Computed values

DFT (r2SCAN) gives a free-standing 1.7 nm thick (110) film of AuAl2 (Fm-3m) (8 atomic layers, 300 K, current along [1-10], by projection on atomic spheres) a G_layer/G_total (ballistic, layer 1 from the top, Al/Au) of 15.2 %, a G_layer/G_total (ballistic, layer 2 from the top, Al/Au) of 11.9 %, a G_layer/G_total (ballistic, layer 3 from the top, Al/Au) of 12.1 % and a G_layer/G_total (ballistic, layer 4 from the top, Al/Au) of 10.9 %.
DFT (r2SCAN) predicts that a free-standing 0.39 nm thick (101) film of Ta2Si (I4/mcm) (6 atomic layers, both faces Ta-terminated and cut 0.34 Å above the next Si layer, 300 K, current along [1-1-1], by projection on atomic spheres) has a ballistic conductance projected onto layer 1 from the top (Ta), normalised to the total of 24.3 %, a ballistic conductance projected onto layer 2 from the top (Si), normalised to the total of 4.2 % and a ballistic conductance projected onto layer 3 from the top (Ta), normalised to the total of 21.6 %.
DFT (r2SCAN) gives a freestanding [001]-oriented nanowire, 0.93 nm in diameter, of orthorhombic ZrSi₂ (zirconium disilicide) (Cmcm, no. 63) (periodic Zr₅Si₁₀ cell of 15 atoms, current parallel to the wire at 300 K, weighted by atomic-sphere projections) (remark: partly reconstructed from the ideal cut; magnetic here, unlike the bulk, perhaps spuriously; very sensitive to the Fermi level) a fraction of the ballistic conductance carried by undercoordinated atoms of 88.0 %.
DFT (r2SCAN) predicts that a free-standing (101̄1) slab, 1.13 nm thick, of hexagonal NbSi₂ (niobium disilicide) (P6₂22, no. 180) (29-layer slab, Si-terminated on both sides, outermost Si–Si interlayer spacing 0.67 Å before relaxation, transport along [12̄10] at 300 K, projected onto atomic spheres) (remark: partly reconstructed from the ideal cut) has a ballistic conductance projected onto layer 1 from the top (Si), normalised to the total of 0.8 %, a ballistic conductance projected onto layer 2 from the top (Si), normalised to the total of 2.0 %, a ballistic conductance projected onto layer 3 from the top (Si), normalised to the total of 1.0 %, a ballistic conductance projected onto layer 4 from the top (Si), normalised to the total of 0.7 %, a ballistic conductance projected onto layer 5 from the top (Nb), normalised to the total of 6.9 % and a ballistic conductance projected onto layer 6 from the top (Nb), normalised to the total of 10.5 %.
DFT (r2SCAN) gives a free-standing (100) slab, 1.28 nm thick, of orthorhombic NiSi (nickel monosilicide) (Pnma, no. 62) (20 atomic layers thick, terminated on each side by Si 0.87 Å above the next Ni plane before relaxation, ordered top-side F adsorption at 5.4×10¹⁴ atoms/cm², [010] transport at 300 K, resolved by projection onto atom-centered spheres) a ballistic conductance projected onto layer 6 from the top (Ni), normalised to the total of 7.2 %, a ballistic conductance projected onto layer 7 from the top (Ni), normalised to the total of 6.5 %, a ballistic conductance projected onto layer 8 from the top (Si), normalised to the total of 1.4 %, a ballistic conductance projected onto layer 9 from the top (Si), normalised to the total of 1.5 %, a ballistic conductance projected onto layer 10 from the top (Ni), normalised to the total of 6.1 % and a ballistic conductance projected onto layer 11 from the top (Ni), normalised to the total of 6.5 %.
DFT (r2SCAN) predicts that a free-standing 0.7 nm thick (110) film of Nb (Im-3m) (3 atomic layers, with 6.4 N atoms/nm² adsorbed in an ordered layer on the top face, 300 K, current along [1-1-1], by projection on atomic spheres) has a fraction of the ballistic conductance carried by the adsorbed N atoms of 1.4 %, a relative contribution of atomic layer 1 from the top to the ballistic conductance of 33.0 %, a relative contribution of atomic layer 2 from the top to the ballistic conductance of 22.3 % and a relative contribution of atomic layer 3 from the top to the ballistic conductance of 43.3 %.
DFT (r2SCAN) gives a free-standing (101) slab, 1.12 nm thick, of tetragonal CuAl₂ (copper dialuminide) (I4/mcm, no. 140) (18 atomic layers thick, terminated on each side by Al 0.34 Å above the next Cu plane before relaxation, ordered top-side Cl adsorption at 4.3×10¹⁴ atoms/cm², [11̄1̄] transport at 300 K, resolved by projection onto atom-centered spheres) a ballistic conductance projected onto layer 6 from the top (Al), normalised to the total of 3.8 %, a ballistic conductance projected onto layer 7 from the top (Al), normalised to the total of 3.6 %, a ballistic conductance projected onto layer 8 from the top (Cu), normalised to the total of 10.6 %, a ballistic conductance projected onto layer 9 from the top (Al), normalised to the total of 4.6 %, a ballistic conductance projected onto layer 10 from the top (Al), normalised to the total of 4.4 % and a ballistic conductance projected onto layer 11 from the top (Cu), normalised to the total of 10.2 %.
DFT (r2SCAN) gives a free-standing (110) slab, 1.27 nm thick, of tetragonal TiAl (titanium monoaluminide) (P4/mmm, no. 123) (4-atom-cell indexing, 9 atomic planes, Al on both surfaces, at 300 K, current ∥ [11̄0], decomposed by projection on atomic spheres) (remark: a lower magnetic state may have been missed) a ballistic conductance projected onto layer 1 from the top (Al), normalised to the total of 1.8 %, a ballistic conductance projected onto layer 2 from the top (Ti), normalised to the total of 21.6 %, a ballistic conductance projected onto layer 3 from the top (Al), normalised to the total of 1.0 %, a ballistic conductance projected onto layer 4 from the top (Ti), normalised to the total of 24.9 % and a ballistic conductance projected onto layer 5 from the top (Al), normalised to the total of 1.2 %.
DFT (r2SCAN) gives a freestanding [111]-oriented nanowire, 2.15 nm in diameter, of cubic Al₃Sc (scandium trialuminide) (Pm3̄m, no. 221) (periodic Al₁₁₃Sc₃₈ cell of 151 atoms, current parallel to the wire at 300 K, weighted by atomic-sphere projections) (remark: the k-mesh may miscount a channel) a fraction of the ballistic conductance carried by undercoordinated atoms of 51.0 %.
DFT (r2SCAN) predicts that a free-standing (100) slab, 1.68 nm thick, of orthorhombic PtSi (platinum monosilicide) (Pnma, no. 62) (24 atomic layers, Si termination top and bottom, bulk-truncated d12(Si–Pt) = 0.96 Å, 300 K, I ∥ [010], site-projected within atomic spheres) has a ballistic conductance projected onto layer 1 from the top (Si), normalised to the total of 3.0 %, a ballistic conductance projected onto layer 2 from the top (Pt), normalised to the total of 7.7 %, a ballistic conductance projected onto layer 3 from the top (Pt), normalised to the total of 8.1 %, a ballistic conductance projected onto layer 4 from the top (Si), normalised to the total of 1.9 %, a ballistic conductance projected onto layer 5 from the top (Si), normalised to the total of 2.1 % and a ballistic conductance projected onto layer 6 from the top (Pt), normalised to the total of 6.6 %.
DFT (r2SCAN) predicts that a free-standing (112̄0) slab, 1.13 nm thick, of hexagonal MoP (molybdenum monophosphide) (P6̄m2, no. 187) (7 atomic layers thick, top surface covered by an ordered nitrogen overlayer at 5.6 atoms nm⁻², T = 300 K, current ∥ [0001], from atomic-sphere projections) (remark: magnetic here, unlike the bulk, perhaps spuriously; functionals differ widely on its moments) has a G_layer/G_total (ballistic, layer 6 from the top, Mo/P) of 12.9 % and a G_layer/G_total (ballistic, layer 7 from the top, Mo/P) of 18.0 %.
DFT (r2SCAN) gives a free-standing 5.06 nm thick (110) film of NiAl (Pm-3m) (25 atomic layers, 300 K, current along [001], by projection on atomic spheres) a G_layer/G_total (ballistic, layer 1 from the top, Al/Ni) of 4.9 %, a G_layer/G_total (ballistic, layer 2 from the top, Al/Ni) of 4.1 %, a G_layer/G_total (ballistic, layer 3 from the top, Al/Ni) of 4.1 %, a G_layer/G_total (ballistic, layer 4 from the top, Al/Ni) of 3.9 %, a G_layer/G_total (ballistic, layer 5 from the top, Al/Ni) of 3.7 % and a G_layer/G_total (ballistic, layer 6 from the top, Al/Ni) of 3.9 %.
DFT (PBEsol) predicts that a free-standing 1.4 nm thick (111) film of Ni (Fm-3m) (7 atomic layers, 300 K, current along [10-1], by projection on atomic spheres) has a relative contribution of atomic layer 1 from the top to the ballistic conductance of 15.2 %, a relative contribution of atomic layer 2 from the top to the ballistic conductance of 14.0 %, a relative contribution of atomic layer 3 from the top to the ballistic conductance of 13.7 % and a relative contribution of atomic layer 4 from the top to the ballistic conductance of 14.2 %.
DFT (r2SCAN) predicts that a free-standing (010) slab, 1.45 nm thick, of orthorhombic TiSi (titanium monosilicide) (Pnma, no. 62) (8-layer slab at 300 K, current in the [001] direction, from site projections within atomic spheres) has a G_layer/G_total (ballistic, layer 1 from the top, Ti/Si) of 21.7 %, a G_layer/G_total (ballistic, layer 2 from the top, Ti/Si) of 9.6 %, a G_layer/G_total (ballistic, layer 3 from the top, Ti/Si) of 10.0 % and a G_layer/G_total (ballistic, layer 4 from the top, Ti/Si) of 8.7 %.
DFT (r2SCAN) predicts that a free-standing (100) slab, 0.68 nm thick, of cubic HfN (hafnium(III) nitride) (Fm3̄m, no. 225) (3-layer slab at 300 K, current in the [011] direction, from site projections within atomic spheres) has a G_layer/G_total (ballistic, layer 1 from the top, Hf/N) of 28.5 % and a G_layer/G_total (ballistic, layer 2 from the top, Hf/N) of 43.1 %.
DFT (r2SCAN) gives a free-standing (0001) slab, 0.89 nm thick, of hexagonal Re (rhenium) (P6₃/mmc, no. 194) (4-layer slab at 300 K, current in the [112̄0] direction, from site projections within atomic spheres) a relative contribution of atomic layer 1 from the top to the ballistic conductance of 31.3 % and a relative contribution of atomic layer 2 from the top to the ballistic conductance of 18.7 %.